| crystal | case | method | remark | Bader charge of Hf (ground state) [e] | Bader charge of Hf (with the core hole, counting its charge) [e] |
|---|---|---|---|---|---|
| amorphous HfO2 surface at a coverage of 6.7 F atoms per nm² | surface Hf atom (bonded to 5 O and F, and to Cl of the adsorbate; 3.4 Å below the adsorbate-free surface's top heavy atom) beside intact adsorbed AlCl3, areal coverage of 0.84 per square nanometer | r2SCAN on r2SCAN+rVV10 geometries | one small patch, and a learned potential made the glass; the surface is metastable, as it has a lower form | 2.61 | 2.75 |